Q: What does v2-sregTM give for Pu4BiP3 [Pm-3m]?
A: The theoretical band-gap energy is 0.00 eV.

Task: estimate the SevenNet-0 (machine-learned potential) result for CrHfF6 [I4/mmm] (under 6 GPa).
Answer: volume per atom 16.5 A^3/atom

Q: What does HSE06+D3 give for C2Cl4N3P [Cmcm] (under 1 GPa)?
A: The theoretical minimum direct band gap is 4.852 eV and the m_h* (harmonic average over directions) is 1.576 m_0.

Q: What does r²SCAN give for CsIrF6 [R-3m] (remark: doubtful: the average over energy may be far from the value at the Fermi level itself, and can even change the other way)?
A: The N(E) within ~0.2 eV of E_F is 0.981 states/eV per atom.